DFT results

When trigonal copper iron selenide (space group P3m1, #156) (-0.75% (0001) biaxial strain) is calculated with DFT (PBEsol), the density of states N(E) averaged over approximately E_F ± 0.2 eV is 1.026 states/eV per atom, the average Fermi velocity is 2.039 10⁵ m/s, the spin polarization P close to the Fermi level is -34.57 % and the largest on-site spin moment is 3.012 Bohr magnetons. When monoclinic PtNi3GeSi3 (space group Pm, #6) (+3% strain along [100], no Poisson relaxation) is calculated with DFT (PBE), the density of states N(E) averaged over approximately E_F ± 0.2 eV is 0.295 states/eV per atom. When tetragonal LuNi2B2Ge (space group I4/mmm, #139) is calculated with DFT-LDA, the density of states N(E) averaged over approximately E_F ± 0.2 eV is 0.352 states/eV per atom. We ran DFT (PBE) on trigonal Ga3AlPSb3 (space group P3m1, #156) (same cell size and shape as Ga3AlAsSb3) and found that its density of states N(E) averaged over approximately E_F ± 0.2 eV is 0.062 states/eV per atom.